(10-1) X2-lutetium monosilicate surface (space group C2/c) by DFT (r2SCAN) -> ionization potential 7.1 eV